DFT-r2SCAN gives Sn3As2P (No. 139) a real part of the relative permittivity at 633 nm of -5.3 and an ε″(633 nm) of 55.

DFT-r2SCAN gives Er2NiAs2 (erbium nickel arsenide) (No. 194) a real part of the relative permittivity at 633 nm of 7.8 and an ε″(633 nm) of 8.6.

DFT-r2SCAN gives intermetallic Ca7Pd2Ag2 (No. 44) a real part of the relative permittivity at 633 nm of -9.5 and an ε″(633 nm) of 6.9.

DFT-r2SCAN predicts that intermetallic Nb2WGa2 (No. 127) has a real part of the relative permittivity at 633 nm of 6.4 and an ε″(633 nm) of 19.

DFT-r2SCAN gives La2TcPt3Si4 (lanthanum technetium platinum silicide) (No. 115) a real part of the relative permittivity at 633 nm of 2.7 and an ε″(633 nm) of 23.

DFT-r2SCAN predicts that Ca2Mg3 (P4/mmm) has a real part of the relative permittivity at 633 nm of -12 and an ε″(633 nm) of 8.2.

DFT-r2SCAN gives ZrRhZnIn (F-43m) a real part of the relative permittivity at 633 nm of 6.0 and an ε″(633 nm) of 17.

DFT-r2SCAN gives intermetallic Y3Pt2Ga4 (No. 12) a real part of the relative permittivity at 633 nm of -3.8 and an ε″(633 nm) of 19.

DFT-r2SCAN gives L12 AlNi3 a real part of the relative permittivity at 633 nm of -12 and an ε″(633 nm) of 26.

DFT-r2SCAN predicts that Pr4C2Cl5 (No. 71) has a real part of the relative permittivity at 633 nm of 9.2 and an ε″(633 nm) of 4.6.

DFT-r2SCAN gives Sc6ZnAs2 (scandium zinc arsenide) (No. 189) a real part of the relative permittivity at 633 nm of -1.1 and an ε″(633 nm) of 16.

DFT-r2SCAN gives intermetallic Ti3Rh2Ir (No. 123) a real part of the relative permittivity at 633 nm of 4.6 and an ε″(633 nm) of 24.

DFT-r2SCAN predicts that intermetallic HfRuPtAl (No. 119) has a real part of the relative permittivity at 633 nm of 14 and an ε″(633 nm) of 18.

DFT-r2SCAN predicts that intermetallic Mg5CuIn4 (No. 123) has a real part of the relative permittivity at 633 nm of -32 and an ε″(633 nm) of 18.

DFT-r2SCAN predicts that Ni8AlGe2 (nickel aluminum germanide) (No. 71) has a real part of the relative permittivity at 633 nm of -11 and an ε″(633 nm) of 17.

DFT-r2SCAN gives Pd8Bi2Se (palladium bismuth selenide) (No. 71) a real part of the relative permittivity at 633 nm of -5.2 and an ε″(633 nm) of 19.